CaCo2B2N (I4/mmm) | r²SCAN | magnetic moment 0.16 μ_B/atom
Co2PtAl3 (P4/mmm), (110) surface, 7.9 Å film | PBEsol | magnetic moment 0.16 μ_B/atom